With DFT-HSE06, we obtain for the (11-20) face of intermetallic Y3Sc2 (space group R-3m) (5.1 Å thick film) a density of states within about 0.2 eV of the Fermi level of 1.650 states/eV per atom.
With DFT-PBEsol, we obtain for the (10-11) face of Sc4HfN4 (scandium hafnium nitride) (space group R-3m) (5.5 Å thick film) a mean distance to the nearest neighbour of 2.066 Å, a distance between the film's outermost nuclei of 4.618 Å and a shortest distance between two atoms of 2.014 Å.
With DFT-HSE06, we obtain for the (100) face of ZrCu2Si2 (zirconium copper silicide) (space group I4/mmm) (9.3 Å thick film) a density of states within about 0.2 eV of the Fermi level of 0.384 states/eV per atom.
Calculations on the Hf(Ti) defect (site 2 of 4) in intermetallic Ti4ZnGa11 (space group P4mm) (dopant: Hf, 25%) with DFT-HSE06 yield a density of states within about 0.4 eV of the Fermi level of 0.224 states/eV per atom.
Calculations on a 2D slab of Ag2TcBr6 (silver technetium bromide) (space group R-3) (layer number N = 1) with r2SCAN+rVV10 yield a theoretical band gap of 0.0 eV.
With DFT-HSE06, we obtain for the (010) face of LiTlZnSe2 (lithium thallium zinc selenide) (space group C2/m) (4.1 Å thick film) an electron affinity of 2.3 eV.
With DFT-HSE06, we obtain for the Pr(La) defect in orthorhombic GaLaO3 (space group Pnma) (1 out of 8) a theoretical gap between filled and empty levels of 4.986 eV, a net spin moment of the cell of 2 μB and a largest spin moment on one atom of 1.899 μB.
With DFT-PBEsol, we obtain for BaPt2Al2 (space group P4/nmm) a density of states within about 0.4 eV of the Fermi level of 0.568 states/eV per atom.
Calculations on alpha-Co (space group P63/mmc) with DFT-PBEsol (remark: doubtful) yield a net magnetic moment of 1.5 μB/atom. Experimentally, it has a saturation moment per atom of 1.72 μB (bulk).
With DFT-HSE06, we obtain for the (010) face of orthorhombic F3Gd (7.0 Å thick film) an ionization energy of 10.5 eV.
With DFT-HSE06, we obtain for the (100) face of intermetallic TaPd3 (space group Pmmn) (11.3 Å thick film) a density of states within about 0.2 eV of the Fermi level of 0.396 states/eV per atom.
Calculations on the (100) surface of Mg3SnSe4 (space group I-42m) (12.3 Å film) with r2SCAN+D3(BJ) yield a theoretical band gap of 0.5 eV.
Calculations on Al2SSeTe (space group Cc) with WC (remark: doubtful) yield a hole mass (harmonic mean over directions) of 1.757 m_e.
Calculations on the P(Ga)[0] defect (site 4 of 4) in AsGa4InP4 (space group R3m) (calculated in a cell of 30 atoms) with PBE0+SOC yield a theoretical widest gap near the Fermi level of 1.011 eV and a theoretical gap between filled and empty levels of 1.011 eV.
Calculations on intermetallic Ti4Nb4Zn (space group I4/mmm) with DFT-r2SCAN yield a lattice constant a of 9.444 Å, a lattice constant c of 3.420 Å, a density of 6.841 g/cm³, a mean distance to the nearest neighbour of 2.783 Å and a shortest distance between two atoms of 2.778 Å.
With DFT-HSE06, we obtain for the Bi(Mn) defect in C2CaMnO6 (space group R-3) (1 out of 4) a theoretical widest gap near the Fermi level of 2.775 eV, a theoretical gap between filled and empty levels of 0.748 eV, a net spin moment of the cell of 16 μB and a largest spin moment on one atom of 4.625 μB.
With DFT-r2SCAN, we obtain for the Zn(V) defect in L12 Co3V (1 out of 8) a lattice constant a of 3.479 Å, a mean distance from the doped site to its 12 nearest neighbours of 2.483 Å and a change in volume per atom of 0.229 %.
With DFT (LDA), we obtain for the Se(N) defect in AgCNS (space group Pnnm) (dopant: Se, 25%) a theoretical gap between filled and empty levels of 0.032 eV.
With DFT-PBEsol, we obtain for the (10-10) face of Sc2Zn2O5 (scandium zinc oxide) (space group P-3m1) (11.0 Å thick film) an electron affinity of 3.7 eV.
With DFT-r2SCAN, we obtain for the Cl(Se) defect (site 1 of 2) in Ag2MgSSe3Si (space group Cm) (1 out of 12) a substitution energy of 0.3 eV.
Calculations on the (110) face of intermetallic Y5PdCu4 (space group P4/mmm) (9.7 Å thick film) with DFT-r2SCAN yield a surface energy of 1.2 J/m2.
With BLYP, we obtain for the (11-20) face of CNb2Sb (space group R-3m) (9.8 Å thick film) a work function of 3.5 eV.
Calculations on a (110) film of Rh5Ni (about 8 Å thick ({100} on the underlying cubic axes), with Pt for the outermost Ni) with DFT-HSE06 yield a density of states within about 0.2 eV of the Fermi level of 1.448 states/eV per atom.
With DFT-HSE06, we obtain for ScFeC2 (space group P4/nmm) a density of states within about 0.4 eV of the Fermi level of 0.254 states/eV per atom, a spin polarisation near the Fermi level of -9.02 % and a largest spin moment on one atom of 1.999 μB.
With DFT (LDA), we obtain for SrNb5O8 (strontium niobium oxide) (space group P4/m) a density of states within about 0.4 eV of the Fermi level of 0.210 states/eV per atom.
With HISS, we obtain for the (100) face of AsFrNa2S4 (space group I-42m) (10.8 Å thick film) an electron affinity of 2.8 eV.
With DFT-PBEsol, we obtain for the (110) surface of Nb5Pd4As4 (space group I4/m) (22.2 Å film) a surface energy of 1.6 J/m2.
Calculations on the (001) face of intermetallic WPt2 (space group Cmcm) (6.8 Å thick film) with PET-OMat-S (machine-learned potential) yield a surface energy of 1.9 J/m2.
Calculations on the Si(I) defect in CsIO3 (space group R3m) (-1.6% equibiaxial strain parallel to (0001), Si doping level 14.3%) with DFT-PBEsol yield a lattice constant a of 6.409 Å, a lattice constant c of 8.097 Å, a mean distance from the doped site to its 3 nearest neighbours of 1.585 Å and a change in volume per atom of 0.414 %.
With DFT-r2SCAN, we obtain for the (11-20) face of CoPtNiSi3 (cobalt platinum nickel silicide) (space group R3m) (3.7 Å thick film) (remark: doubtful: the cells may differ in a second way, such as a distortion that only some of them made, so their differences needn't come from the stated change) a work function of 4.9 eV.
Calculations on the Bi(i)[0] defect in intermetallic CaLa2CoBi (space group P4/mmm) (calculated in a cell of 30 atoms) with DFT-r2SCAN yield a largest shift of a host atom of 0.526 Å.
With GW (G₀W₀@r2SCAN), we obtain for the (110) face of NaAlSe2 (sodium aluminum selenide) (space group I-42d) (4.7 Å thick film) a theoretical band gap of 5.3 eV.